{"compound": "amorphous InGaZnO4 of low density (4.75 g/cm³)", "system": "Ga atom (bonded to 4 O; 3.87 Å from the defect) at interstitial H (charge -1; as H on metal; nearest metals Ga at 1.6 Å, Zn at 2.4 Å, Ga at 3.3 Å, Zn at 3.4 Å and Zn at 3.5 Å)", "method": "DFT (r2SCAN)", "remark": "not checked against measurements; a learned potential made the glass; usually not the lowest form at this charge; without the cell's charged background, about 0.2 eV higher per unit of positive charge; with the core hole its sign may differ", "initial-state Ga 1s binding-energy shift (relative to its element's mean in the defect-free film) [eV]": 0.01, "initial-state Ga 1s binding-energy shift (relative to the same atom without the defect) [eV]": -0.03}